- amorphous Si3N4 with 4.3 NH2 and 4.3 NH per nm², reaction C5H9O2* + H* → tBuCOOH at a full inhibitor layer of pivalic acid (bound by tBuCOOH + NH2* → C5H9O2* + NH3; 3.4 per nm²), 1.16 nm² cell: HSE06-D3(BJ)//r2SCAN+rVV10 (remark: r2SCAN+rVV10 missed its lab check on layers' densities and losses; a higher saddle may lie on the way; its edge-sharing tetrahedra may be unusually reactive; one patch of a glass that a learned potential made; the slab has a lower form) activation barrier 3.16 eV
- the Σ21 (4-21)[11-2] symmetric tilt grain boundary in diamond-cubic C: r²SCAN (remark: from thin grains and few k-points, so it can be tenths of an eV off; the cell has a built-in field) topmost occupied level with respect to the bulk VBM -0.22 eV, lowest empty level relative to the bottom of the bulk conduction band -0.18 eV
- gas-phase dissociation HfI(NMe2) → HfI + NMe2: CCSD(T)//ωB97X-D3(BJ) (remark: not checked against measurements) 0 K bond dissociation energy 4.25 eV
- a free-standing (001) film of 6 cation layers cut from polar orthorhombic (Pca21) ZrO2, polar axis c, 1×2 cell, with 2 × (OH⁻ added on the positive face and H⁺ added on the negative face), doped with 1 Ge for Zr per 53 Å² cell, dopants in the outermost cation layer at the polarization's positive face: one-shot HSE06 on r2SCAN+rVV10 orbitals and geometries (remark: not checked against measurements) E_sol (from rutile GeO2, releasing m-ZrO2) -0.337 eV per Ge
- rutile TiO2 supercell (8 formula units) with 1 Bi and 1 Ta substituting for Ti atoms, most stable configuration found, cell and ions fully relaxed, Cm symmetry, ideal rutile axes (a ≤ b): PBEsol (remark: not checked against measurements) unit-cell dimension a 4.776 Å, cell parameter along the b axis 4.776 Å, c-axis length 3.039 Å, V/Z 34.59 Å³, maximum lattice angle deviation from 90° 4.0 °
- CsCl-type CaCd: r2SCAN + Boltzmann transport with electron-phonon scattering (remark: this method missed its lab check on Hall coefficients for a constant mean free path) ordinary R_H (295 K, B → 0) 0.295 ×10⁻¹⁰ m³/C, Hall mobility limited by electron-phonon scattering at T = 295 K 2.8 cm²/Vs
- gaseous CoCl2(NH2), name: amidodichlorocobalt: ωB97M-V without VV10//ωB97X-D3(BJ) μ 3.91 D
- gaseous MoO2HCl⁻, doublet, anion of: chlorohydridodioxomolybdenum: ωB97X-D3(BJ) largest hydrogen–molybdenum–oxygen bond angle 106 °, O–Mo–O angle 119 °